Crystal; Symmetry; System; Functional; Remark; Result
As₂SeS₂; #166; hole carriers; r2SCAN with spin–orbit coupling; The undoped crystal's own electrons and holes change the coefficient by 10 μV/K or more up to 10¹⁹ per cm³ at 900 K, and the second set's often at heavier doping and lower temperature too. Those values hang on the gap, and on giving electrons and holes the same relaxation time. r2SCAN usually makes a gap too narrow. HSE06 gives these bands a gap of 1.16 eV; "thermoelectric power (TEP) at 300 K with doping of 1e+18 per cubic centimetre 601 uV/K; thermoelectric power (TEP) at 300 K with doping of 1e+19 per cubic centimetre 403 uV/K; thermoelectric power (TEP) at 300 K with doping of 1e+20 per cubic centimetre 214 uV/K; thermoelectric power (TEP) at 300 K with doping of 1e+21 per cubic centimetre 82 uV/K"
ZnGaSnSb₃; #44; n-type conduction; r2SCAN with spin–orbit coupling; The undoped crystal's own electrons and holes change the coefficient by 10 μV/K or more up to 10¹⁹ per cm³ at 300 K, up to 10¹⁹ at 600 K and up to 10²⁰ at 900 K, and the second set's often at heavier doping and lower temperature too. Those values hang on the gap, and on giving electrons and holes the same relaxation time. r2SCAN can close a real gap; "thermoelectric power (TEP) at 300 K with doping of 1e+18 per cubic centimetre -114 uV/K; thermoelectric power (TEP) at 300 K with doping of 1e+19 per cubic centimetre -191 uV/K; thermoelectric power (TEP) at 300 K with doping of 1e+20 per cubic centimetre -88 uV/K"